## Ba3PtO4 (P4/mbm)
r2SCAN+rVV10 results
magnetic moment: 0.00 μ_B/atom